DFT results

- isolated Mg atom adsorbed at the B-type ledge of Hf(0001) (triangular microfacet geometry): RPBE (remark: the same calculation in r2SCAN+rVV10 missed its lab check on metal adatoms; the program warned about an electronic state) step-foot adsorption energy, E_ads = E(slab+atom) − E(slab) − E(atom) -1.874 eV